Calculated properties

Cd3Se2Te [Imm2] / PBE / lattice constant a 4.475 Å / unit cell dimension b 13.41 Å / unit-cell parameter c 6.308 Å / calculated density 5.463 g/cm³ / mean nearest-neighbour distance 2.705 Å
rutile FeF2 [P42/mnm], +2% biaxial strain in the (001) plane, other dimensions held / PBE (remark: doubtful: it relaxed to a cell whose proportions differ from the given one's by over 8%) / calculated band gap 0.36 eV
Zn3HgS3Te [Cm], +1.5% uniaxial strain along [001], other dimensions held / MACE-MPA-0 (machine-learned potential) / strain energy Es 1.092 meV/atom / uniaxial stress (+ tensile, − compressive) 0.957 GPa
SnSSe [Cc], +0.8% uniaxial strain along [010] / GLLB-SC (remark: doubtful) / hole effective mass mh* harmonically averaged over directions 0.689 mₑ